When a C dangling bond (backed by three Si, a C adatom over a second-layer C) with added H near the interface of SiO2 on the polar faces of 4H-SiC (model 2) (0.4 Å inside the amorphous SiO<sub>2</sub> layer from interface 1, which it forms with the Si face ((0001)) of 4H-SiC) is calculated with TASK (remark: one site in one model; a lower structure may be missing; the defect moves or rebonds away from this site; the same calculation in HSE06 missed its lab check), the transition level above valence band of 4H-SiC (+2/0) is 0.34 eV.